SevenNet-0 (machine-learned potential) predicts that monoclinic ordered Mg0.5Zn0.5S (Cm) has a bulk modulus of 62 GPa.